Computed values

Calculations on rock salt BaTe (space group Fm-3m, no. 225) (ε_biax = -1% in the (110) plane) with WC yield a theoretical band gap of 1.41 eV.
Calculations on hexagonal Li3P (space group P63/mmc, no. 194) (ε_biax = +1% in the (11-20) plane) with DFT-PBEsol yield a theoretical band gap of 0.59 eV.